{"formula": "intact Ge-Si bond near the SiO2/Ge interface on the (001) face", "case": "0.2 Å into the amorphous SiO2 from interface 2, at a site bonded to 2 Ge + 1 O + 1 Si, Fermi level at the VBM of Ge", "xc": "HSE06 hybrid DFT", "remark": "one site in one model; a lower state of another sort isn't counted; not checked against measurements", "ΔEf for charge 0 relative to the neutral site as built [eV]": 0.00}
{"formula": "atomic fluorine incorporated interstitially just below the Si-terminated (011) facet of IrSi", "case": "axes b < a < c, the most weakly bound atom of an adsorbed layer of 5.1 F atoms/nm² (4 per cell), with the others left on the surface, most stable site 2.15 to 4.3 Å deep", "xc": "rev-vdW-DF2", "remark": "this method missed its lab check on pure metals; a whole plane shifted sideways, so it may depend on the slab's size", "energy relative to adsorbed F [eV]": 4.64}
{"formula": "amorphous In-Ga-Zn oxide (In:Ga:Zn = 1:1:2)", "case": "O atom (neighbours Zn at 1.90 Å (which has 2 O), Ga at 1.97 Å (5 O), Zn at 2.07 Å (3 O), Zn at 2.16 Å (5 O); 2.45 Å from the defect) at an O vacancy with one H 3.4 Å away (charge 0; as H on metal; the missing O was bonded to 1 Ga and 3 Zn; the metals nearest to the vacant site are Zn at 1.8 Å, Ga at 1.8 Å, Zn at 2.9 Å, Zn at 3.4 Å and Zn at 3.4 Å)", "xc": "LAK on r2SCAN geometries", "remark": "not checked against measurements; a learned potential made the glass; this form is never the stable one in HSE06", "contact hyperfine parameter for O-17 [MHz]": -39.3, "¹⁷O HFC tensor principal value of least magnitude [MHz]": -30.0, "¹⁷O hyperfine tensor eigenvalue of second-largest magnitude [MHz]": -30.0, "largest-magnitude principal value of the ¹⁷O hyperfine tensor [MHz]": -58.0}
{"formula": "gas-phase dissociation SbCl2(NHtBu)⁺ → SbCl2 + NHtBu⁺ (rearranged)", "xc": "ωB97M-V//ωB97X-D3(BJ)", "remark": "not checked against measurements; the ion is at best metastable", "energy of dissociation at 0 K [eV]": -0.78}
{"formula": "surface reaction AlH(CH3)2(ads) → Al(CH3)2(ads) + H(ads) on Al/Co-terminated CoAl(110) initially covered with CH2CHCH2 at 3.3 per nm²", "case": "0.91 nm² cell", "xc": "harmonic transition-state theory on rev-vdW-DF2", "remark": "this method missed its lab check on clean surfaces' barriers", "200 °C forward rate constant, log10(k/s⁻¹)": 11.3, "300 °C forward rate constant, log10(k/s⁻¹)": 11.6, "400 °C forward rate constant, log10(k/s⁻¹)": 11.9, "log10 kb (s⁻¹ per site, unit coverages) at 300 °C": 9.0, "log10 of the reactive sticking probability at 300 °C, assuming no blocking by the layer": 0.0}
{"formula": "the reaction Si2H6* + Cl* → SiH3SiH2* + HCl* on Co/Si-terminated CoSi2(110)", "xc": "harmonic transition-state theory on optB88-vdW//rev-vdW-DF2", "remark": "the same calculation in rev-vdW-DF2 missed its lab check on barriers; a bond is so stretched that an adsorbate may be little more than its pieces; only an estimate, as no saddle converged; a reactant or product has no intact minimum", "log10 kb (s⁻¹ per site, unit coverages) at 300 °C": 1.0}
{"formula": "amorphous SiO2 film with Mo(110) top and bottom electrodes and 1.8 × 10¹⁴ cm⁻² of extra oxygen", "case": "Mo atom (bonded to 1 F at 2.14 Å, 1 O at 2.22 Å and 8 Mo at 2.65 to 3.17 Å; bonded to the added F; in the electrode's outer plane) at interstitial F (1.7 Å into the amorphous SiO2 from the electrode's outer plane) in a stack", "xc": "LAK ΔSCF on r2SCAN geometries", "remark": "atoms' shifts narrowly missed their lab check; one small model of the interface; the stack has a lower, rebuilt form", "Mo 3d5/2 core-electron binding energy (CEBE) from the Fermi level, with one-line calibration to experiment [eV]": 228.26, "Mo 3d BE shift vs. the mean BE inside the defect-free electrode [eV]": 0.14}
{"formula": "O interstitial near the SiO2/4H-SiC(1-100) interface", "case": "0.0 Å into the 4H-SiC from interface 2, bonded to 2 Si at charge +1, bonded to 2 Si at charge -2", "xc": "r2SCAN meta-GGA", "remark": "one site in one model; the defect moves or rebonds away from this site; the same calculation in HSE06 missed its lab check", "thermodynamic transition level ε(0/-2) relative to the 4H-SiC valence band maximum [eV]": 2.19}